{"formula": "ClIrTe", "sg": "P3m1", "xc": "rMGGAC", "CBM effective mass [mₑ]": 0.89}
{"formula": "VIr5", "sg": "P4/mmm", "xc": "HSE06", "V/N [Å³/atom]": 13.8}
{"formula": "B2Ir2LaN", "sg": "I4/mmm", "case": "-0.8% uniaxial strain parallel to [001]", "xc": "HSE06", "electronic density of states near the Fermi level (within about 0.2 eV) [states/eV per atom]": 0.095, "strain energy [meV atom⁻¹]": 0.651, "uniaxial stress (tension positive) [GPa]": -1.875}
{"formula": "BaCaCdZn", "sg": "F-43m", "xc": "vdW-DF-cx", "formation energy from the elements [eV/atom]": -0.25}
{"formula": "Br2ClI3Rb2Zr", "sg": "Cm", "case": "+1% uniaxial strain parallel to [001]", "xc": "LDA", "strain energy [meV atom⁻¹]": 0.221, "uniaxial stress (tension positive) [GPa]": 0.230}
{"formula": "GeIrRu3Si3", "sg": "R3", "xc": "PET-OMat-S (machine-learned potential)", "remark": "without LO-TO splitting", "ω_max(Γ) [cm⁻¹]": 423}
{"formula": "vanadium(IV) selenide (VSe2)", "sg": "P63mc", "xc": "r2SCAN+D3(BJ)", "electronic density of states near the Fermi level (within about 0.2 eV) [states/eV per atom]": 0.510, "spin polarisation of the electronic states near the Fermi level [%]": 84.37, "highest spin moment of any atom [Bohr magnetons]": 1.298}
{"formula": "Ba4Se3Te", "sg": "Pmmm", "xc": "LDA", "remark": "doubtful: it includes the strain energy of another functional's geometry", "formation energy from the elements [eV/atom]": -1.96}